Relaxed structures from a DFT study of F on O's site in HfZrO4 (Pc)

They can include metastable forms and reference structures, such as a clean host or a free molecule. Learned potentials proposed many of the starting structures, and made any amorphous part.

A periodic cell (FHf24O95Zr24, net moment 1 μB), relaxed in HSE06:
144
Lattice="-5.2731 -10.1022 5.0861 -5.25 5.0511 -10.1482 5.2808 -5.0511 -10.1641" pbc="T T T"
Zr -0.129 -1.151 -17.76
O -1.406 -4.859 -16.512
O -1.384 0.167 -16.489
O -0.708 -2.219 -15.947
Hf -2.472 -6.174 -15.311
Hf 0.204 -3.875 -15.217
Hf -2.428 -1.188 -15.223
O -3.773 -5.203 -13.974
O -1.16 -4.964 -13.968
O -3.807 -0.183 -13.953
O -1.177 0.162 -13.96
O -4.512 -7.83 -13.527
F -1.943 -7.246 -13.423
O -4.542 -2.864 -13.419
O 0.717 -2.886 -13.407
O -1.897 -2.206 -13.432
Zr -5.405 -6.239 -12.688
Zr -2.764 -3.864 -12.676
Zr 2.514 -3.855 -12.686
Zr -0.128 -1.18 -12.682
Zr -2.77 1.184 -12.68
Zr -2.922 -9.033 -12.587
Zr -0.05 -6.199 -12.645
O -1.364 -9.944 -11.389
O -4.022 -5.247 -11.416
O 1.247 -5.218 -11.403
O -1.386 -4.874 -11.422
O 3.869 -4.874 -11.427
O -4.033 -0.181 -11.4
O -1.4 0.177 -11.415
O -3.982 -10.444 -11.306
O -3.36 -7.92 -10.857
O -5.979 -7.264 -10.898
O -0.726 -7.251 -10.916
O -3.338 -2.862 -10.877
O 1.926 -2.851 -10.877
O -5.968 -2.192 -10.871
O -0.71 -2.192 -10.875
O -3.34 2.197 -10.877
Hf 0.18 -8.936 -10.169
Hf -2.417 -11.301 -10.132
Hf -5.069 -8.946 -10.146
Hf -2.438 -6.228 -10.141
Hf 2.837 -6.221 -10.149
Hf -5.074 -3.88 -10.15
Hf 0.191 -3.853 -10.135
Hf -2.445 -1.173 -10.142
Hf -5.065 1.188 -10.127
O -1.178 -9.928 -8.874
O -3.816 -5.227 -8.883
O 1.446 -5.226 -8.886
O -6.446 -4.881 -8.884
O -1.187 -4.879 -8.89
O 4.061 -4.834 -8.897
O -3.818 -0.186 -8.868
O -6.45 0.177 -8.881
O -1.187 0.174 -8.885
O -3.809 -10.286 -8.843
O 0.714 -7.91 -8.365
O -1.914 -7.238 -8.355
O 3.357 -7.219 -8.364
O -1.907 -12.287 -8.329
O -4.554 -7.923 -8.343
O -7.182 -7.24 -8.347
O -4.558 -2.873 -8.34
O 0.714 -2.869 -8.344
O -7.183 -2.176 -8.336
O -1.918 -2.19 -8.347
O -4.552 2.168 -8.317
Zr -0.143 -11.29 -7.613
Zr -2.78 -8.916 -7.598
Zr 2.485 -8.893 -7.64
Zr -5.411 -6.245 -7.604
Zr -0.142 -6.232 -7.61
Zr -8.042 -3.87 -7.613
Zr -2.784 -3.866 -7.601
Zr 2.492 -3.862 -7.613
Zr -5.41 -1.189 -7.602
Zr -0.15 -1.18 -7.607
Zr -2.789 1.191 -7.588
O -4.04 -10.283 -6.315
O 1.232 -10.28 -6.349
O -1.4 -9.912 -6.332
O -9.299 -5.22 -6.336
O -4.043 -5.239 -6.334
O 1.229 -5.235 -6.339
O -6.672 -4.866 -6.341
O -1.409 -4.87 -6.34
O -4.054 -0.203 -6.316
O -1.404 0.161 -6.34
O -0.727 -12.297 -5.825
O -3.349 -7.904 -5.797
O 1.91 -7.905 -5.824
O -5.986 -7.25 -5.801
O -0.718 -7.24 -5.803
O -3.359 -2.86 -5.796
O 1.917 -2.862 -5.803
O -8.61 -2.838 -5.822
O -6.009 -2.189 -5.77
O -0.718 -2.204 -5.801
O -3.318 2.13 -5.748
Hf 0.186 -13.961 -5.086
Hf -2.449 -11.27 -5.068
Hf -5.084 -8.92 -5.057
Hf 0.181 -8.909 -5.071
Hf -7.713 -6.219 -5.061
Hf -2.454 -6.222 -5.068
Hf -5.101 -3.883 -5.071
Hf 0.186 -3.878 -5.073
Hf -2.448 -1.183 -5.07
O -3.824 -10.274 -3.797
O -1.183 -9.922 -3.809
O -9.152 -5.293 -3.811
O -3.833 -5.211 -3.806
O -6.479 -4.886 -3.816
O -1.194 -4.874 -3.809
O -3.799 -0.18 -3.778
O -1.181 0.171 -3.807
O -1.935 -12.272 -3.267
O -4.555 -7.912 -3.266
O -7.196 -7.237 -3.257
O -1.925 -7.229 -3.268
O -4.608 -2.858 -3.264
O 0.704 -2.874 -3.27
O -1.934 -2.185 -3.265
Zr -2.786 -8.911 -2.525
Zr -5.433 -6.224 -2.528
Zr -0.153 -6.229 -2.528
Zr -2.79 -3.867 -2.526
Zr -0.147 -1.188 -2.531
O -4.042 -10.291 -1.258
O -1.409 -9.915 -1.259
O -4.038 -5.236 -1.259
O -1.418 -4.862 -1.262
O -3.346 -7.914 -0.718
O -5.984 -7.274 -0.731
O -3.373 -2.834 -0.739
O -0.721 -2.193 -0.721
Hf -2.448 -11.286 0
Hf -5.084 -8.937 0.007
Hf -2.454 -6.227 0.005
O -3.827 -10.289 1.269
O -3.83 -5.218 1.266
O -4.563 -7.918 1.799
